Within HSE06, missing O atom with N added, near the boundary of amorphous SiO2 on amorphous InGaZnO4 (5.6 Å into the a-SiO2 from interface 1) (remark: one site in one model; this method missed its lab check) is found to have an isotropic N-14 hyperfine coupling of the atom with the most spin (charge state 0) of 24.5 MHz.